Calculated properties

O3 adsorbed on α-cristobalite SiO2(101) with 2.4 OSiMe3 and 2.4 OH per nm², coverage 0.61 per nm², intact by ωB97M-V//r2SCAN+rVV10 (remark: not checked against measurements; one of several forms of this termination; at best metastable, as a reacted form is lower in r2SCAN+rVV10) => E_ad (negative values indicate attraction to the surface) -0.36 eV